PBE0-D3(BJ)//ωB97X-D3(BJ) gives the gas-phase protolysis Rh(EtCp)(chd) + HCl → Rh(chd)Cl + EtCpH (EtCpH: 1-ethylcyclopentadiene, chd: 1,3-cyclohexadiene) (remark: the same calculation in ωB97M-V missed its lab check on transition metals' reaction enthalpies) an enthalpy change from reactants to products at 298 K of 86.5 kJ/mol.
PW6B95-D3(BJ)//ωB97X-D3(BJ) gives the gas-phase reaction MoCp2 + SiH(OSiH3)3 → MoH(Si(OSiH3)3)Cp2 (second reactant: a molecular model of a hydride; surface modeled: silica) (remark: not checked against measurements) an enthalpy change from reactants to products at 298 K of -171.6 kJ/mol.
PBE0-D3(BJ)//ωB97X-D3(BJ) predicts that the bimolecular gas-phase exchange SiF4 + BBr3 → SiBrF3 + BBr2F (remark: not checked against measurements) has an enthalpy change from reactants to products at 298 K of -6.1 kJ/mol.
CCSD(T)//ωB97X-D3(BJ) predicts that the bimolecular gas-phase exchange RhF6 + In(CH3)3 → Rh(CH3)F5 + In(CH3)2F (remark: not checked against measurements; a large T1 diagnostic; a species has a lower, rearranged form; a species is a high-lying quartet, not what would really form) has an enthalpy change from reactants to products at 298 K of -202.4 kJ/mol.
PBE0-D3(BJ)//ωB97X-D3(BJ) gives the gas-phase ligand exchange SiH2I2 + SiH2I2 → SiHI3 + SiH3I (remark: not checked against measurements) an enthalpy change from reactants to products at 298 K of 0.8 kJ/mol.
PBE0-D3(BJ)//ωB97X-D3(BJ) gives the protonolysis reaction SiHCl(OCH3)2(g) + CH3OH(g) → SiH(OCH3)3(g) + HCl(g) an enthalpy change from reactants to products at 298 K of -2.9 kJ/mol.
PBE0-D3(BJ)//ωB97X-D3(BJ) predicts that the protonolysis reaction IrCl3(g) + H2O2(g) → Ir(OOH)Cl2(g) + HCl(g) (remark: the same calculation in ωB97M-V missed its lab check on transition metals' reaction enthalpies; a ground state's spin is unsure; strong spin-orbit coupling is left out) has an enthalpy change from reactants to products at 298 K of 13.1 kJ/mol.
PBE0-D3(BJ)//ωB97X-D3(BJ) predicts that the gas-phase reaction Mo(MeCp)(CO)2(NO) + Si(NH2)4 → Mo(NHSi(NH2)3)(CO)2(NO) + MeCpH (second reactant: a molecular model of an amino group; surface modeled: silicon nitride; MeCpH: 1-methylcyclopentadiene) (remark: not checked against measurements; the new group bends back onto the metal, which a surface may not allow) has an enthalpy change from reactants to products at 298 K of 97.7 kJ/mol.
PW6B95-D3(BJ)//ωB97X-D3(BJ) predicts that the bimolecular gas-phase exchange Pt(CH2CHCH2)2 + SiCl(CH3)3 → Pt(CH2CHCH2)Cl + Si(CH2CHCH2)(CH3)3 (remark: not checked against measurements) has an enthalpy change from reactants to products at 298 K of 86.4 kJ/mol.
ωB97M-V//ωB97X-D3(BJ) predicts that the gas-phase reaction CoCl2 + (CH3)3CNH2 → Co((CH3)3CNH)Cl + HCl (remark: this method missed its lab check on transition metals' reaction enthalpies) has an enthalpy change from reactants to products at 298 K of 82.8 kJ/mol, a Gibbs free energy change for the reaction at 100 °C and 1 bar of 85.0 kJ/mol, a Gibbs free energy change for the reaction at 200 °C and 1 bar of 85.9 kJ/mol, a Gibbs free energy change for the reaction at 300 °C and 1 bar of 86.6 kJ/mol and a Gibbs free energy change for the reaction at 400 °C and 1 bar of 87.4 kJ/mol.
r2SCAN-D4//ωB97X-D3(BJ) gives the gas-phase oxygen transfer Rh(hfac)(CO) + N2O → RhO(hfac)(CO) + N2 (hfac: hexafluoroacetylacetonate) (remark: the same calculation in ωB97M-V missed its lab check on transition metals' reaction enthalpies) an enthalpy change from reactants to products at 298 K of -142.5 kJ/mol.
PBE0-D3(BJ)//ωB97X-D3(BJ) predicts that the bimolecular gas-phase exchange ScBr3 + SiH2I2 → ScBr2I + SiH2BrI (remark: not checked against measurements) has an enthalpy change from reactants to products at 298 K of 3.2 kJ/mol.
PBE0-D3(BJ)//ωB97X-D3(BJ) predicts that the gas-phase abstraction InCl3 + GeH3 → InCl2 + GeH3Cl has an enthalpy change from reactants to products at 298 K of -54.6 kJ/mol.
ωB97M-V//ωB97X-D3(BJ) gives the gas-phase protolysis BH2Br + H2 → BH3 + HBr an enthalpy change from reactants to products at 298 K of 75.6 kJ/mol, a Gibbs free energy change for the reaction at 100 °C and 1 bar of 71.7 kJ/mol, a Gibbs free energy change for the reaction at 200 °C and 1 bar of 70.9 kJ/mol, a Gibbs free energy change for the reaction at 300 °C and 1 bar of 70.3 kJ/mol and a Gibbs free energy change for the reaction at 400 °C and 1 bar of 69.8 kJ/mol.
PW6B95-D3(BJ)//ωB97X-D3(BJ) gives the gas-phase oxidative addition CuI + CH4 → CuH(CH3)I (remark: the same calculation in ωB97M-V missed its lab check on transition metals' reaction enthalpies; a species has a lower, rearranged form; a species is a high-lying triplet, not what would really form) an enthalpy change from reactants to products at 298 K of 257.6 kJ/mol.
PW6B95-D3(BJ)//ωB97X-D3(BJ) predicts that the protonolysis reaction RuH2(O)F2(g) + H2(g) → RuH3(O)F(g) + HF(g) (remark: the same calculation in ωB97M-V missed its lab check on transition metals' reaction enthalpies; a species has a lower, rearranged form) has an enthalpy change from reactants to products at 298 K of -38.9 kJ/mol.
r2SCAN-D4//ωB97X-D3(BJ) predicts that the protonolysis reaction VCl4(g) + HI(g) → VCl3I(g) + HCl(g) (remark: the same calculation in ωB97M-V missed its lab check on transition metals' reaction enthalpies) has an enthalpy change from reactants to products at 298 K of 1.8 kJ/mol.
CCSD(T)//ωB97X-D3(BJ) gives the gas-phase protolysis SiHCl2CH3 + HCl → SiHCl3 + CH4 an enthalpy change from reactants to products at 298 K of -79.6 kJ/mol.
ωB97M-V//ωB97X-D3(BJ) gives the gas-phase abstraction Zn(C2H5)2 + NH2 → Zn(CH3CH)(C2H5) + NH3 an enthalpy change from reactants to products at 298 K of -50.9 kJ/mol, a Gibbs free energy change for the reaction at 100 °C and 1 bar of -56.3 kJ/mol, a Gibbs free energy change for the reaction at 200 °C and 1 bar of -57.6 kJ/mol, a Gibbs free energy change for the reaction at 300 °C and 1 bar of -59.0 kJ/mol and a Gibbs free energy change for the reaction at 400 °C and 1 bar of -60.3 kJ/mol.
PBE0-D3(BJ)//ωB97X-D3(BJ) gives the gas-phase protolysis Ir(acac)(cod) + (CH3)2NNH2 → Ir(CH3N(CH3)NH)(cod) + Hacac (Hacac: acetylacetone (enol), acac: acetylacetonate, cod: 1,5-cyclooctadiene) (remark: the same calculation in ωB97M-V missed its lab check on transition metals' reaction enthalpies) an enthalpy change from reactants to products at 298 K of 92.2 kJ/mol.
PW6B95-D3(BJ)//ωB97X-D3(BJ) (ωB97X-V for some structures) predicts that the gas-phase reaction Ru(C6H6) + Si(OH)(NH2)3 → RuH(OSi(NH2)3)(C6H6) (second reactant: a molecular model of a silanol on nitride; surface modeled: silicon nitride) (remark: not checked against measurements; the new group bends back onto the metal, which a surface may not allow) has an enthalpy change from reactants to products at 298 K of -217.7 kJ/mol.
r2SCAN-D4//ωB97X-D3(BJ) gives Pt(CH3)2(CO) + Cl2 → Pt(CH3)2Cl2(CO) (gas phase, oxidative addition) (remark: the same calculation in ωB97M-V missed its lab check on transition metals' reaction enthalpies) an enthalpy change from reactants to products at 298 K of -231.3 kJ/mol.
r2SCAN-D4//ωB97X-D3(BJ) predicts that the gas-phase ligand exchange Mo((CH3)3CN)2(N(CH3)2)2 + SiH2Cl2 → MoH((CH3)3CN)2(N(CH3)2) + SiHCl2N(CH3)2 (remark: not checked against measurements) has an enthalpy change from reactants to products at 298 K of -14.0 kJ/mol.
ωB97M-V//ωB97X-D3(BJ) (ωB97X-V for some structures) predicts that Ru(C6H6) + HBr → RuH(C6H6)Br (gas phase, oxidative addition) (remark: this method missed its lab check on transition metals' reaction enthalpies) has an enthalpy change from reactants to products at 298 K of -237.2 kJ/mol, a Gibbs free energy change for the reaction at 100 °C and 1 bar of -187.1 kJ/mol, a Gibbs free energy change for the reaction at 200 °C and 1 bar of -173.1 kJ/mol, a Gibbs free energy change for the reaction at 300 °C and 1 bar of -159.0 kJ/mol and a Gibbs free energy change for the reaction at 400 °C and 1 bar of -144.8 kJ/mol.
CCSD(T)//ωB97X-D3(BJ) gives the gas-phase protolysis TiCpCl3 + HBr → TiCpBrCl2 + HCl (remark: the same calculation in ωB97M-V missed its lab check on transition metals' reaction enthalpies) an enthalpy change from reactants to products at 298 K of -6.1 kJ/mol.
r2SCAN-D4//ωB97X-D3(BJ) predicts that the gas-phase ligand exchange Ni(acac)2 + SiCl4 → Ni(acac)Cl + SiCl3OC(CH3)(CHC(CH3)(O)) (acac: acetylacetonate) (remark: not checked against measurements; a ground state's spin is unsure) has an enthalpy change from reactants to products at 298 K of 51.7 kJ/mol.
ωB97M-V//ωB97X-D3(BJ) gives the gas-phase abstraction Ru(cod)(CO)3 + Cl → Ru(cyclo[CH2CH2CHCHCH2CHCHCH])(CO)3 + HCl (cod: 1,5-cyclooctadiene) (remark: this method missed its lab check on transition metals' reaction enthalpies) an enthalpy change from reactants to products at 298 K of -78.5 kJ/mol, a Gibbs free energy change for the reaction at 100 °C and 1 bar of -89.9 kJ/mol, a Gibbs free energy change for the reaction at 200 °C and 1 bar of -93.0 kJ/mol, a Gibbs free energy change for the reaction at 300 °C and 1 bar of -96.2 kJ/mol and a Gibbs free energy change for the reaction at 400 °C and 1 bar of -99.3 kJ/mol.
CCSD(T)//ωB97X-D3(BJ) predicts that the gas-phase ligand exchange Ti(CH3)2I2 + Al(CH3)3 → Ti(CH3)3I + Al(CH3)2I (remark: not checked against measurements) has an enthalpy change from reactants to products at 298 K of 24.4 kJ/mol.
ωB97M-V//ωB97X-D3(BJ) predicts that the gas-phase protolysis Si(CH3)3(N(CH3)2) + CH3C(O)OH → Si(CH3)3(OC(CH3)(O)) + HN(CH3)2 has an enthalpy change from reactants to products at 298 K of -49.9 kJ/mol, a Gibbs free energy change for the reaction at 100 °C and 1 bar of -48.3 kJ/mol, a Gibbs free energy change for the reaction at 200 °C and 1 bar of -47.8 kJ/mol, a Gibbs free energy change for the reaction at 300 °C and 1 bar of -47.3 kJ/mol and a Gibbs free energy change for the reaction at 400 °C and 1 bar of -46.7 kJ/mol.
PW6B95-D3(BJ)//ωB97X-D3(BJ) predicts that the gas-phase abstraction NbF5 + GeH3 → NbF4 + GeH3F (remark: the same calculation in ωB97M-V missed its lab check on transition metals' reaction enthalpies) has an enthalpy change from reactants to products at 298 K of -20.9 kJ/mol.
ωB97M-V//ωB97X-D3(BJ) gives the protonolysis reaction AlHF2(g) + H2(g) → AlH2F(g) + HF(g) an enthalpy change from reactants to products at 298 K of 173.1 kJ/mol, a Gibbs free energy change for the reaction at 100 °C and 1 bar of 165.9 kJ/mol, a Gibbs free energy change for the reaction at 200 °C and 1 bar of 164.2 kJ/mol, a Gibbs free energy change for the reaction at 300 °C and 1 bar of 162.6 kJ/mol and a Gibbs free energy change for the reaction at 400 °C and 1 bar of 161.1 kJ/mol.
PW6B95-D3(BJ)//ωB97X-D3(BJ) gives the gas-phase ligand exchange Sc(MeCp)3 + Al(CH3)3 → Sc(MeCp)2(CH3) + Al(MeCp)(CH3)2 (remark: not checked against measurements) an enthalpy change from reactants to products at 298 K of 56.0 kJ/mol.